DFT results

| Compound | Space group | System | Method | Remark | Result | observed |
|---|---|---|---|---|---|---|
| chalcopyrite copper gallium ditelluride | #122 | - | HSE | - | computed band-gap energy 1.37 eV | band gap = 1.23 eV (chalcopyrite) |
| Lu3HfN4 | Cmmm | neutral N vacancy | r²SCAN | - | vacancy-induced Δμ_tot 0.00 μB | - |
| Cs3CaEu4Mo8O32 | P1 | - | r²SCAN | - | G-modulus 19 GPa; elastic modulus 49 GPa | - |
| SmNiSb2 | P4/nmm | - | r2SCAN+rVV10 | 4f moments left out | net magnetic moment μ 0.00 μB per atom | - |
| Zn2Sn2SbAs3 | C2 | (11-1) surface | r2SCAN+rVV10 | - | E_surf 0.74 J/m² | - |
| Gd5N | #12 | - | r2SCAN+rVV10 | - | crystallographic density Dx 7.90 g cm⁻³; E_compound − E_competing phases 53 meV atom⁻¹; cohesive energy per atom 4.94 eV/atom; N(EF) 0.64 per eV per atom | - |
| orthorhombic heptachromium tricarbide | - | - | GGA-PBEsol | - | crystallographic density Dx 7.31 g cm⁻³; E_compound − E_competing phases -16 meV atom⁻¹; N(EF) 0.81 per eV per atom | Cr7C3 (hexagonal, P31c): density = 6.898 g/cm³ (calculated from X-ray cell) |
| Ba2InO3F | #129 | - | r²SCAN | - | bulk modulus K 91 GPa | - |